BaCdSe2 in P63/mmc, No. 194 by SCAN → enthalpy of formation -1.37 eV atom⁻¹
Cs2KRbS2 in P-4m2 by PBEsol → static relative permittivity 7.2
Rb4Au4Se2TeS in Imm2, No. 44, at p = 6 GPa by PBEsol (remark: without LO-TO splitting) → top zone-centre optical mode 359 1/cm
ReCoB2 in Amm2, No. 38 by HSE06 → calculated VBM–CBM gap 0.00 eV